Q: What does LAK on r2SCAN geometries give for an O atom (bonded to 2 In and 2 Zn; 3.77 Å from the defect) at interstitial H (charge -1; as H on metal; nearest metals Ga at 1.6 Å, Zn at 1.8 Å, Ga at 3.0 Å, Zn at 3.2 Å and Ga at 3.3 Å) in underdense amorphous InGaZnO₄ of density 5.24 g/cm³ (remark: such values missed their lab check; a learned potential made the glass; usually not the lowest form at this charge)?
A: The quadrupole coupling C_Q of ¹⁷O is 1.95 MHz.

Q: What does r2SCAN meta-GGA give for an O atom (bonded to 4 In; 3.61 Å from the defect) at an O vacancy (charge 0; the missing O was bonded to 3 In; nearest metals In at 1.8 Å, In at 1.8 Å, In at 3.0 Å, In at 3.2 Å and In at 3.5 Å) in In-Ga-Zn oxide (amorphous, 10:1:1 metal atomic ratio) (remark: such values missed their lab check; a learned potential made the glass)?
A: The quadrupole coupling C_Q of ¹⁷O is 3.16 MHz and the field-gradient asymmetry η is 0.68.

Q: What does HSE06 on r2SCAN geometries give for an O atom (neighbours Zn at 2.06 Å (which has 4 O), Zn at 2.07 Å (5 O), In at 2.07 Å (5 O), In at 2.19 Å (5 O); 2.52 Å from the defect) at an O vacancy (charge +2; the missing O was bonded to 3 In and 1 Zn; nearest metals Zn at 2.1 Å, In at 2.4 Å, In at 2.6 Å, In at 2.7 Å and Zn at 2.8 Å) in amorphous indium-zinc oxide (1:1 In:Zn) (remark: such values missed their lab check; a learned potential made the glass)?
A: The quadrupole coupling C_Q of ¹⁷O is 2.40 MHz and the field-gradient asymmetry η is 0.70.

Q: What does r2SCAN meta-GGA give for an O atom (bonded to 1 In, 1 Ga and 1 Zn; 3.84 Å from the defect) at interstitial H (charge -1; as H on metal; nearest metals In at 1.8 Å, Zn at 2.2 Å, Zn at 2.9 Å, Zn at 2.9 Å and Ga at 3.1 Å) in amorphous In-Ga-Zn oxide (In:Ga:Zn = 1:3:2) (remark: such values missed their lab check; a learned potential made the glass; usually not the lowest form at this charge; includes a lasting rearrangement of the glass)?
A: The quadrupole coupling C_Q of ¹⁷O is 4.23 MHz and the field-gradient asymmetry η is 0.51.

Q: What does LAK on r2SCAN geometries give for an O atom (bonded to 2 In and 1 Zn at 1.94 to 2.13 Å) in amorphous In-Ga-Zn oxide (In:Ga:Zn = 2:1:3) (defect-free, quenched sample 1) (remark: such values missed their lab check; a learned potential made the glass)?
A: The quadrupole coupling C_Q of ¹⁷O is 4.39 MHz.

Q: What does r2SCAN meta-GGA give for an O atom (bonded to 3 In and 1 Zn; 3.45 Å from the defect) at an O vacancy (charge 0; the missing O was bonded to 2 In, 1 Ga and 1 Zn; nearest metals Ga at 1.3 Å, In at 2.0 Å, In at 2.4 Å, Zn at 2.5 Å and In at 3.5 Å) in amorphous In-Ga-Zn oxide (In:Ga:Zn = 4:1:1) (remark: such values missed their lab check; a learned potential made the glass)?
A: The quadrupole coupling C_Q of ¹⁷O is 1.61 MHz and the field-gradient asymmetry η is 0.66.

Q: What does LAK on r2SCAN geometries give for an O atom (bonded to 2 In and 2 Zn; 3.51 Å from the defect) at an O vacancy (charge 0; the missing O was bonded to 1 In, 1 Ga and 1 Zn; nearest metals Ga at 1.6 Å, Zn at 1.8 Å, In at 2.0 Å, Zn at 3.4 Å and Ga at 3.5 Å) in In-Ga-Zn oxide (amorphous, 1:2:1 metal atomic ratio) (remark: such values missed their lab check; a learned potential made the glass)?
A: The quadrupole coupling C_Q of ¹⁷O is -1.66 MHz.

Task: estimate the LAK on r2SCAN geometries result for an O atom (bonded to 2 In, 1 Ga and 1 Zn; 3.10 Å from the defect) at interstitial H (charge -1; as H on metal; nearest metals Zn at 1.7 Å, In at 1.9 Å, Zn at 2.5 Å, Ga at 3.0 Å and In at 3.1 Å) in In-Ga-Zn oxide (amorphous, 3:1:1 metal atomic ratio) (remark: such values missed their lab check; a learned potential made the glass; usually not the lowest form at this charge).
Answer: quadrupole coupling C_Q of ¹⁷O 2.03 MHz